First-principles data

At the DFT (r2SCAN) level, an O atom (of a hydroxyl; neighbours In at 2.15 Å (which has 5 O), In at 2.20 Å (6 O); H at 0.983 Å; 0.98 Å from the defect) at an O vacancy holding two H (charge 0; as one H on metal and a hydroxyl; the missing O was bonded to 3 In; nearest metals In at 2.0 Å, In at 2.2 Å, In at 2.3 Å, Zn at 3.0 Å and In at 3.2 Å) in InGaZnO$_4$ (amorphous) (remark: not checked against measurements; a learned potential made the glass; includes a lasting rearrangement of the glass; with the core hole its sign may differ) shows an O 1s BE shift (initial state only) vs. mean O BE of the defect-free film of 0.43 eV and an O 1s binding energy shift without final-state effects, relative to the same atom in the absence of the defect of 0.63 eV.
According to LAK on r2SCAN geometries, an O atom (bonded to 1 In and 3 Zn at 1.94 to 2.12 Å) in indium zinc oxide (amorphous, 1 In per 2 Zn) (no defects, quench #3) (remark: such values missed their lab check; a learned potential made the glass) has a ¹⁷O quadrupolar coupling constant C_Q of -1.45 MHz.
According to rev-vdW-DF2//r2SCAN+rVV10, the reaction CaH* + F* + SiH4(g) → CaH2* + SiH3F(g) at a top Ca atom (originally bonded to 7 F) on CaF$_2$(111) (periodic surface cell, 1.52 nm² in area) (remark: not checked against measurements) has an energy of reaction for ligand uptake of 1.36 eV.
At the RPBE//rev-vdW-DF2 level, the reaction Ir(Me-amd)(CO)2* → Ir(Me-amd)(CO)* + CO* on Ir(111) precovered with 5.6 NH per nm² (1.61 nm² cell, Me-amd: N,N'-dimethylacetamidinate) (remark: the layer has a lower arrangement that the search missed; the saddle has no imaginary mode on a rigid slab; the layer rearranges into a higher form than its reference, and a lower one may exist; the search may have missed a lower arrangement of the layer) shows an energy of the activated complex relative to the reactant in the gas phase of 1.02 eV and an E$_{TS}$(covered) − E$_{TS}$(clean), both relative to the gas phase of 1.66 eV.
At the r2SCAN+rVV10//rev-vdW-DF2 level, the AlI$_3$* → AlI$_2$* + I* step on Al$_3$Ti(110) with Al termination and 6.4 I per nm² preadsorbed (slab area 1.4 × 10⁻¹⁴ cm² per cell) (remark: the same calculation in rev-vdW-DF2 missed its lab check on clean surfaces' barriers; the layer rearranges into a higher form than its reference, and a lower one may exist; an adsorbed state may be short-lived; it may split as it lands; the layer has a lower arrangement that the search missed; the surface itself rearranges; only an estimate, as no saddle converged; the reactant is unbound in this method, so this means little) shows a reaction barrier measured from the adsorbed reactant of 0.76 eV.
According to PBEsol ΔSCF on r2SCAN geometries, Mg on In's site next to Zn on In's site in bixbyite In2O3 (space group Ia-3) (charge 0, on the In site with 6 O at 2.13 to 2.23 Å, atom: O with 1 O at 1.52 Å, 1 Mg at 2.05 Å and 2 In at 2.37 to 2.39 Å, 2.1 Å from the defect) (remark: such values missed their lab check; less sure, as charge may have moved towards the hole) has an O 1s core-level shift relative to the perfect crystal of 1.91 eV.
At the r2SCAN+rVV10 level, a 2-atom Ag cluster on bare rutile TiO2(110) (lowest form found, unreacted with the surface) (remark: this method missed its lab check; depends on the slab's thickness) shows a binding energy per atom relative to isolated adatoms (positive = bound) of 0.75 eV, an energy to remove one atom from the cluster as an isolated adatom of 1.50 eV, an energy per atom relative to the bulk metal of 1.34 eV and a per-atom atomisation energy of the adsorbed cluster into gas-phase atoms, leaving the clean slab of 1.83 eV.
According to r2SCAN+rVV10, the band of the Hf-Cl stretch of Cl bonded to Hf (mixed with the Cu-O stretch of O bonded to three Cu and Hf; one mode per cell) at the reacting site after the step HfCl4 → HfCl3* + Cl* on bare Cu2O(111) (1.2 nm² cell) (remark: another termination may be more stable; the product may have lower forms; less sure, as it couples to atoms that were held) has a proportion of the band due to the named motion of 73 %.
According to DFT (r2SCAN), an added Ga atom in a-Hf$_{41}$Si$_{11}$N$_{48}$ (relaxed from the largest voids, site-averaged) (remark: not checked against measurements; a learned potential made the glass) has a solution energy referenced to bulk Ga of 0.97 eV.
At the hybrid DFT (HSE06) level, Ti on Mg's site next to interstitial H in MgO (space group Fm-3m) (charge 0, spin 1/2, about Cs symmetry, nucleus: O with 1 H at 2.01 Å, 5 Mg at 2.01 to 2.26 Å and 1 Ti at 2.15 Å, 2.15 Å from the atom with the most spin, mean of 2 alike) shows a ¹⁷O isotropic hyperfine coupling constant of 4.70 MHz, a ¹⁷O anisotropic hfi parameter (A∥ − a)/2 of -2.92 MHz, a ¹⁷O NQCC of 1.74 MHz, an asymmetry of the EFG tensor of 0.08, a N↑ − N↓ in the atom's Voronoi cell of 0.011 electrons and a spin-up minus spin-down s occupation in the atom's PAW sphere of -0.001 electrons.
At the G0W0@ωB97X-D3(BJ)//ωB97X-D3(BJ) level, gaseous Mg(NMe2)(OH) (name: (dimethylamido)(hydroxo)magnesium) (remark: not checked against measurements) shows a binding energy of the occupied level numbered 2 from the HOMO, degenerate sets counted once of 10.9 eV, a binding energy of the occupied level numbered 3 from the HOMO, degenerate sets counted once of 11.0 eV, a binding energy of the occupied level numbered 4 from the HOMO, degenerate sets counted once of 12.7 eV, a binding energy of the occupied level numbered 5 from the HOMO, degenerate sets counted once of 13.4 eV, a binding energy of the occupied level numbered 6 from the HOMO, degenerate sets counted once of 14.6 eV and a binding energy of the occupied level numbered 7 from the HOMO, degenerate sets counted once of 15.0 eV.
At the HSE06 ΔSCF on r2SCAN+rVV10 geometries level, a surface Hf atom (bonded to 6 O, and to O of the adsorbate; 1.9 Å below the adsorbate-free surface's top heavy atom) beside intact adsorbed HCOOH on hydroxylated ($\bar{1}$11) surface of monoclinic HfO$_2$ (2.3 terminal OH/nm², 2.3 bridging OH/nm², 2.3 H$_2$O/nm²) (adsorbed at an areal density of 0.76/nm²) (remark: its lab check passed, but had no case like this; at best metastable, as a reacted form is lower; less sure for a transition metal in a compound) shows a ΔBE(Hf 4f7/2) vs. the substrate peak of 0.34 eV.
At the rev-vdW-DF2 level, the band of the rock of CH2 bonded to C and N (mixed with the rock of CH3 bonded to C; the highest in wavenumber of 3 such; 2 modes per cell) at the reacting site after the step O-H* + Hf(NEt2)4 → O-Hf(NEt2)3* + HNEt2 on hydroxylated α-cristobalite SiO$_2$(101) (single silanols, 4.9 OH/nm²) (computational cell 1.6 nm² in area) (remark: such values missed their lab check in r2SCAN+rVV10; the product may have lower forms) shows an ω$_{harm}$ (intensity-weighted mean) of 1167 cm⁻¹.
According to r2SCAN-D4//ωB97X-D3(BJ), the gas-phase ion-pair formation e⁻ + PtCl2(cod) → PtCl(cod)⁺ + Cl⁻ + e⁻ (cod: 1,5-cyclooctadiene) (remark: not checked against measurements) has an E$_{th}$ (thermochemical, 0 K) of 6.80 eV.
According to ωB97X-D3(BJ), an intermediate of the gas-phase reaction RuCp2 + Si(OCH3)(OSiH3)3 → Ru(CH3O)Cp + Si(OSiH3)3(cyclo[CHCHCHCHCH]) (singlet, with both the old and the new bonds; second reactant: a molecular model of a methoxy group; surface modeled: silica) has a molar entropy at 298 K and 1 bar referenced to the isolated reactants of -241.5 J/(mol K) and a sum of Hirshfeld charges on the atoms of the first reactant of 0.42 e.
According to hybrid DFT (HSE06), Cl$_{\mathrm{O}}$–Mg$_{\mathrm{Zr}}$ in monoclinic ZrO$_2$ (charge -2, spin 1/2, on the O site with 3 Zr at a mean 2.09 Å, about C1 symmetry, nucleus: Zr with 7 O at 2.04 to 2.30 Å, 5.63 Å from the atom with the most spin) has a N↑ − N↓ in the atom's Voronoi cell of 0.006 electrons, a spin-up minus spin-down s occupation in the atom's PAW sphere of 0.001 electrons and an atomic d spin population ρ$_d$ (PAW sphere) of 0.005 electrons.
According to LAK on r2SCAN geometries, an O atom (bonded to 1 In, 1 Ga and 1 Zn at 1.84 to 2.20 Å) in a-In–Ga–Zn–O with cation ratio In:Ga:Zn = 1:1:4 (no defects, quench #6) (remark: such values missed their lab check; a learned potential made the glass) has a ¹⁷O quadrupolar coupling constant C_Q of 3.42 MHz.
At the transition-state theory on rev-vdW-DF2//r2SCAN+rVV10 level, the reaction SbH2* → SbH* + H* (decomposition of an adsorbed fragment; the group's H moves to a surface Si atom that is three or more bonds from its site, and its Sb atom bonds to a surface Si atom that is bonded to its site) at the two atoms of one dimer (Si-SbH2 and Si-H) on clean Si(001)-(2×1) apart from the reaction site (slab model with a 2.36 nm² lateral cell) (remark: r2SCAN+rVV10 missed its lab check on barriers; a bare dimer is flat rather than buckled in some state; a spin crossing wasn't calculated; its electronic state is in doubt; the forward barrier counts from a state in which a bond has already changed) shows a log10[k(400 °C)/s⁻¹], starting from an intermediate of 8.1, a log10[k(600 °C)/s⁻¹], starting from an intermediate of 9.1, a log10[k(800 °C)/s⁻¹], starting from an intermediate of 9.7 and a log10[k(1000 °C)/s⁻¹], starting from an intermediate of 10.2.
According to r2SCAN+rVV10, an isolated (0001)-oriented La$_2$O$_3$ film with 6 cation layers, taken from the hexagonal P-3m1 structure (clean (2×2) slab, indexed to a 3.9 Å × 3.9 Å × 6.1 Å cell) (remark: not checked against measurements; the k-mesh can miss a band edge) has an average ionization potential of the two surfaces of 5.73 eV, an electron affinity E$_{vac}$ − E$_C$ (avg. of both sides) of 1.34 eV and a theoretical band gap (counting any surface states) of 4.39 eV.
According to DFT (r2SCAN), a Ga atom (neighbours O at 1.85, 1.85 and 1.89 Å; H at 1.65 Å; nearest metal In at 3.33 Å; 1.65 Å from the defect) at an O vacancy with one H 3.7 Å away (charge -1; as H on metal; the missing O was bonded to 2 In and 1 Ga; the metals nearest to the vacant site are In at 2.0 Å, In at 2.0 Å, In at 3.4 Å, In at 3.4 Å and In at 3.5 Å) in amorphous In-Ga oxide (In:Ga = 3:1) (remark: such values missed their lab check; a learned potential made the glass; metals trap two of the electrons, and in HSE06 such forms are almost never as stable as charge +1) has a ⁷¹Ga quadrupolar coupling constant C_Q of 22.8 MHz and an asymmetry η$_Q$ of the quadrupole coupling tensor of 0.59.
According to PBE0-D3(BJ)/SMD//B3LYP-D4, the aqueous cleavage of the Ti-N bond of Ti(OH)3-NHTi(OH)3 (a cluster model of the oxidised surface of a nitride of Ti) by oxalic acid (3 further explicit waters, etchant at 1 mol/L, a path on which the metal first binds the new group) (remark: this method missed its lab check; includes the metal's uptake of water; the metal may hold too few waters; forms with a further bridge, which can be much lower, were left out) has a ΔG(separated reactants → reactant complex) at 25 °C of -44.7 kJ mol⁻¹, a relative Gibbs energy of TS1 (Ti-O formation, 25 °C, separated reactants taken as zero) of -25.4 kJ mol⁻¹, a G$_{rel}$ of the 1st intermediate (intact bond, new metal-bound group other than H2O, T = 25 °C, referenced to separated reactants) of -50.6 kJ mol⁻¹, a G(INT2) − G(separated reactants) at 25 °C (bond intact, new non-aqua ligand on the metal) of -77.0 kJ mol⁻¹ and a Gibbs free energy of TS3 (Ti-N bond cleavage) relative to the separated reactants at 25 °C of -51.2 kJ mol⁻¹.
At the r2SCAN-D4//ωB97X-D3(BJ) level, the gas-phase reaction Al(CH3CH(CH3)O)(CH3)2 + Si(NH2)(OSiH3)3 → Al(CH3CH(CH3)O)(CH3)(NH2) + Si(CH3)(OSiH3)3 (second reactant: a molecular model of an amino group on oxide; surface modeled: silicon oxynitride) (remark: not checked against measurements) shows a H(TS) − H(separated reactants) at 298 K on the singlet (S = 0) surface of 14.8 kJ mol⁻¹.
At the hybrid DFT (HSE06) level, a Si vacancy near the Si$_2$N$_2$O/Si(001) interface (5.0 Å inside the Si as measured from interface 2, site with 4 bonds to Si, E$_F$ = 0 (VBM of Si), relative to elemental Si) (remark: one site in one model; its rebonding leaves an atom further out short of a bond; not converged with the cell's size; not checked against measurements) shows a ΔE$_f$, charge state +2 of 3.37 eV.
According to r2SCAN+rVV10, α-In$_2$Se$_3$-type AlInSeTe$_2$ monolayer, atomic planes Te/Al/Se/In/Te from bottom to top (initialized polar with the tetrahedrally coordinated metal underneath the octahedrally coordinated one, then relaxed) (remark: not checked against measurements) has a thickness between the outermost atomic planes of 6.69 Å, a height of the central anion above the average metal height of 0.321 Å, a 2D sheet polarization normal to the plane (positive toward the top) of -10.14 pC/m and a voltage of the top-side vacuum with respect to the bottom-side vacuum of -1.145 V.
According to DFT (r2SCAN), V migration by the vacancy mechanism in Ti5Si3 (space group P63/mcm) (on Ti's site, paired with a vacancy of Ti) has a μ(V) in the lowest-energy state of 0 Bohr magnetons, a relaxation volume Ω$_{rel}$ of the lowest-energy state of -10.1 Å³, a minimum V-Ti distance in the ground state of 2.52 Å and a minimum V-Si distance in the ground state of 2.56 Å.
According to DD-r2SCAN, N on O's site next to Na on Zn's site in wurtzite ZnO (space group P63mc) (in its lowest form at each charge) (remark: not checked against measurements) has a lowest of the three principal elastic dipole components, charge +2, Fermi level pinned to the VBM (positive = lattice dilation) of 21.7 eV, an elastic dipole tensor, middle principal component, q = +2, E$_F$ at VBM, positive if the defect expands the lattice of 23.4 eV and a largest elastic dipole eigenvalue at charge +2, Fermi energy at the valence-band maximum (positive if the lattice expands) of 27.9 eV.
At the transition-state theory with Eckart tunneling on ωB97M-V//ωB97X-D3(BJ) level, the gas-phase protolysis MoO(NH2)2Cl2 + NH3 → MoO(NH2)3Cl + HCl (remark: this method missed its lab check on rates; a lower saddle may exist) shows a log10 of the high-pressure-limit rate constant (cm³ molecule⁻¹ s⁻¹) at 100 °C of -20.3, a log10 of the high-pressure-limit rate constant (cm³ molecule⁻¹ s⁻¹) at 200 °C of -18.9, a log10 of the high-pressure-limit rate constant (cm³ molecule⁻¹ s⁻¹) at 300 °C of -18.1 and a log10 of the high-pressure-limit rate constant (cm³ molecule⁻¹ s⁻¹) at 400 °C of -17.4.
At the PBEsol on HSE06 geometries level, Al on C's site next to S on C's site in C (space group Fd-3m) (charge 0, spin 1/2, about Cs symmetry) shows a combined contribution of all aluminum atoms to the net spin magnetisation of 0.01 electrons, a combined contribution of all carbon atoms to the net spin magnetisation of 0.71 electrons and a combined contribution of all sulfur atoms to the net spin magnetisation of 0.28 electrons.
At the hybrid DFT (HSE06) level, Li$_{\mathrm{Ga}}$–V$_{\mathrm{O}}$ in beta-Ga$_2$O$_3$ (charge +2, spin 1, on the Ga site with 4 O at a mean 1.84 Å and the O site with 3 Ga at a mean 1.91 Å, about Cs symmetry, nucleus: O with 1 Li at 1.84 Å and 2 Ga at 1.89 to 2.02 Å, with the most spin, mean of 2 alike) shows a ¹⁷O principal hyperfine coupling constant (smallest in magnitude) of 31.9 MHz, an intermediate-magnitude principal value of the ¹⁷O hyperfine tensor of 33.0 MHz, a principal component of A(¹⁷O) with the largest absolute value of -152 MHz and a core contribution to the ¹⁷O Fermi contact term of 52.5 MHz.
At the HSE06 on r2SCAN geometries level, an In atom (neighbours O at 2.04, 2.10, 2.11 and 2.14 Å; nearest metal Ga at 3.38 Å; 4.35 Å from the defect) at an O vacancy (charge +1; the missing O was bonded to 2 In and 1 Ga; nearest metals In at 2.0 Å, Ga at 2.0 Å, In at 2.0 Å, In at 3.5 Å and In at 3.9 Å) in indium gallium oxide (amorphous, 2 In per 1 Ga) (remark: a learned potential made the glass; the structure isn't a minimum in HSE06; it may ionize in a larger cell; this form is never the stable one in HSE06) shows a s-like net spin within the atom's PAW radius of 0.004 electrons, a p-orbital spin population in the atom's PAW sphere of 0.001 electrons and a n$_d$↑ − n$_d$↓ in the atom's PAW sphere of 0.000 electrons.
At the DFT (r2SCAN) level, the point defect Cd$_{\mathrm{N}}$ in TaN (space group P$\bar{6}$2m, #189) (remark: not checked against measurements; may not be converged with the cell's size) shows a defect formation energy of dissolved Cd, chemical potentials set by bulk Cd and N$_2$ of 12.00 eV.
According to DFT (r2SCAN), an O atom (bonded to 4 In; 2.59 Å from the defect) at interstitial H (charge -1; as H on metal; nearest metals Ga at 1.7 Å, In at 1.9 Å, Ga at 2.9 Å, Ga at 3.0 Å and In at 3.5 Å) in indium gallium oxide (amorphous, 1 In per 1 Ga) (remark: not checked against measurements; a learned potential made the glass; usually not the lowest form at this charge; without the cell's charged background, about 0.2 eV higher per unit of positive charge; with the core hole its sign may differ) has an O 1s BE shift (initial state only) vs. mean O BE of the defect-free film of -0.43 eV and an O 1s binding energy shift without final-state effects, relative to the same atom in the absence of the defect of -0.12 eV.